{"formula": "gas-phase protolysis Sb(N(CH3)2)3 + N2H4 → Sb(N(CH3)2)2(NH2NH) + HN(CH3)2", "xc": "PW6B95-D3(BJ)//ωB97X-D3(BJ)", "reaction enthalpy at 298 K [kJ/mol]": 2.8}
{"formula": "cubic boron nitride", "case": "C_B–Mg_B pair, in its lowest form at each charge", "xc": "DFT-HSE06", "remark": "not checked against measurements", "transition level above valence band (0/-2) [eV]": 5.61, "pressure coefficient of the transition level's height above the valence band (0/-2) [meV/GPa]": 17, "pressure coefficient of the transition level's depth below the conduction band (0/-2) [meV/GPa]": -14}